{"formula": "gaseous Mg(tBu)2", "case": "name: bis(tert-butyl)magnesium", "xc": "binary-encounter-Bethe (BEB) theory on Hartree-Fock orbitals with an ωB97M-V threshold", "remark": "not checked against measurements", "total ionization cross section at an incident electron energy of 50 eV [Å²]": 24.2, "total ionization cross section at an incident electron energy of 70 eV [Å²]": 25.2, "total ionization cross section at an incident electron energy of 100 eV [Å²]": 24.2, "total ionization cross section at an incident electron energy of 200 eV [Å²]": 18.8, "total ionization cross section at an incident electron energy of 500 eV [Å²]": 10.8, "total ionization cross section at an incident electron energy of 1000 eV [Å²]": 6.52}
{"formula": "originally bare a-InGaZnO4 slab with 12.0 S atoms/nm² substituted on O sites", "case": "reaction O(surface) + H2S(g) → S(surface) + H2O(g), 1.16 nm² cell", "xc": "RPBE//r2SCAN+rVV10", "remark": "not checked against measurements; a rebuilt layer, which a real surface needn't reach; one patch of a glass that a learned potential made; the slab may be too thin", "incremental reaction energy, averaged from 7.7 per nm² up to this coverage [eV]": -0.36}
{"formula": "alpha-alumina", "sg": "No. 167", "case": "H–Ga complex (H_{i}–Ga_{Al}), net spin 0 μB at charge -1 and 1 μB at charge -2", "xc": "HISS", "ΔQ in the one-dimensional configuration coordinate diagram (-1/-2) [amu^½ Å]": 2.31, "max. atomic displacement, -1/-2 [Å]": 0.19}
{"formula": "an intermediate of the gas-phase ligand exchange TiBr4 + Ga(CH3)3 → Ti(CH3)Br3 + Ga(CH3)2Br", "case": "singlet, with both the old and the new bonds", "xc": "ωB97X-D3(BJ)", "entropy minus the summed entropies of the isolated reactants, all at 1 bar and 298 K [J/(mol K)]": -175.3, "length of the additional Ti-Ga bond between the two reactants [Å]": 2.74, "bond order (Mayer) of the additional Ti···Ga bonding interaction between the reactants": 0.22, "length of the additional Ti-C bond between the two reactants [Å]": 2.94, "bond order (Mayer) of the additional Ti···C bonding interaction between the reactants": 0.16, "sum of Hirshfeld charges on the atoms of the first reactant [e]": -0.10}